According to optB86b-vdW, LiCsO (#14) has a formation energy from the elements of -1.55 eV per atom.

According to r2SCAN+U, AlMnCaO4 (#7) has a formation energy from the elements of -2.89 eV per atom.

At the r2SCAN level, CuSbSe (Pnma) shows an atomic volume of 24.8 Å³ per atom.

At the PET-MAD, on structures that it relaxed and DFT didn't level, the (111) surface of Au3CuPa2 (#69) (remark: on the Au side of (111), O next to Pa, H to Au and Pa) shows a ΔE‡(H2O* dissociation, MLIP//MLIP) of 0.28 eV, an ETS for H2O dissociation (relaxed and evaluated with an ML potential) of -0.95 eV and a H2O dissociation final-state energy EFS (adjacent fragments, ML potential energies and geometries) of -2.31 eV.

According to r2SCAN, YK3H6 (#14) has a net magnetization of 0.00 μB/atom.

According to r2SCAN, the (112) surface of CoFeHf (#74) has a surface formation energy of 2.60 J/m2.

At the r2SCAN+rVV10 level, NbPb2Se2 (#160) shows a mass density of 8.71 g cm⁻³, a cohesive energy Ec of 4.31 eV per atom and a density of states at the Fermi level of 0.379 per eV per atom.

According to DD-RSH-CAM with spin-orbit coupling, GeNF (#164) has a theoretical band gap of 6.29 eV.

According to r2SCAN, HfAgTe (#129) (remark: the magnetic order is undecided) has a maximum magnetic moment on an individual atom of 0.19 μB, a μ0M of 0.07 T and a magnitude of the spin polarization at the Fermi level of 9 %.

According to r2SCAN+U, V4SiO6 (#62) has an atomic volume of 9.8 Å³ per atom.

According to r2SCAN, Sc5Si4 (Pnma) has a modulus of elasticity in shear of 58 GPa and a Young's modulus of 143 GPa.

At the r2SCAN level, RuKO3 (#221) shows a modulus of elasticity in shear of 115 GPa and a Young's modulus of 288 GPa.

According to PBEsol, Cd3Hg2Au2Rh2 (#65) has a bulk modulus B0 of 121 GPa.

According to r2SCAN, ThCr4Ac11N20 (#75) has an atomic volume of 16.2 Å³ per atom.

At the r2SCAN+rVV10 level, Y2GeTe4 (#166) shows a net magnetization of 0.00 μB/atom.

According to G0W0 with spin-orbit coupling, SnNa2Cs2Si11As10P2 (#6) has a theoretical band gap of 2.19 eV.

According to r2SCAN+U+rVV10, Re2MnNi2TeO14 (#163) has a formation energy from the elements of -1.57 eV per atom.

According to RPBE, the (110) surface of AlInRh2 (#225) (remark: on (110), C nearest to Rh, O to Al) has a DFT-RPBE CO2 dissociation barrier starting from the gas-phase molecule of 0.61 eV.

At the a fit to the RPA's screening (on r2SCAN's bands) level, GaCu2BTe4 (#82) shows an inverse range of the dielectric screening of 1.22 Å⁻¹.

At the r2SCAN level, Li3Ti3V5Co8Si8 (R3m) shows a net magnetization of 0.00 μB/atom.

According to r2SCAN, Sn2MgPbLi2O8 (#96) has a net magnetization of 0.00 μB/atom.

At the HSE06 level, CaLaHgAuO4 (P2/m) shows a theoretical minimum direct band gap of 3.57 eV and a theoretical E_gap with SO coupling of 3.29 eV.

At the r2SCAN level, the (10-14) surface of BiInB2O6 (#148) shows a surface formation energy of 0.60 J/m2.

According to r2SCAN+rVV10, ScTiSb (P4/nmm) has a maximum magnetic moment on an individual atom of 0.65 μB, a μ0M of 0.00 T, a magnitude of the spin polarization at the Fermi level of 0.00 % and a magnetic energy difference ΔE = E_other − EFM (lowest-energy other order) of -18 meV per magnetic atom.

According to r2SCAN+rVV10, the (10-11) surface of Al3YTe6 (#163) has a surface formation energy of 0.44 J/m2.

At the r2SCAN level, the (112) surface of Sn2AlCuAs4 (#121) (remark: on the As side of (112), nearest to As) shows an activation barrier Ea for dissociative adsorption of H2(g) calculated with the r2SCAN functional of 0.33 eV and an ETS(H2 dissociation, r²SCAN) of 0.33 eV.

According to HSE06, Mg3ZnO4 (I4/mmm) has a theoretical minimum direct band gap of 5.57 eV.

At the r2SCAN level, Nb4Zr4Si8Sb4Se3S (#99) shows a formation energy from the elements of -0.84 eV per atom.

According to r2SCAN+rVV10, wurtzite BeS (P63mc) has a net magnetization of 0.00 μB/atom.

At the HSE06 level, Cu4BaSe2S (#63) shows a theoretical minimum direct band gap of 1.13 eV and a theoretical E_gap with SO coupling of 0.81 eV.

At the r2SCAN level, the (110) surface of Nb8Cu2O21 (#12) shows a surface formation energy of 0.91 J/m2.

At the r2SCAN level, V4Zr4Ge3Si (#99) shows a maximum magnetic moment on an individual atom of 1.23 μB, a μ0M of 0.00 T, a magnitude of the spin polarization at the Fermi level of 0.00 % and a magnetic energy difference ΔE = E_other − EFM (lowest-energy other order) of -36 meV per magnetic atom.